Calculated properties

Os in P63/mmc, Ge on Os's site at the I2 stacking fault on (0001); r²SCAN (remark: not checked against measurements; the reference site may not be converged); segregation energy (on the site nearest the fault plane, negative if bound) -0.665 eV
hexagonal rhenium (Re) in P63/mmc, V substituting for Re at the I2 intrinsic stacking fault on (0001); RPBE on r²SCAN geometries (remark: not checked against measurements); segregation energy (on the site nearest the fault plane, negative if bound) -0.323 eV